First-principles data

Al2FeIr2PdTi2 (space group P-4m2), +2% (001) biaxial strain, out-of-plane dimension fixed; PBEsol; density of states within about 0.2 eV of the Fermi level 0.503 states/eV per atom; spin polarisation near the Fermi level 36.90 %; largest spin moment on one atom 0.850 μB; energy relative to the unstrained cell 14.87 meV/atom; mean in-plane stress, positive in tension 8.067 GPa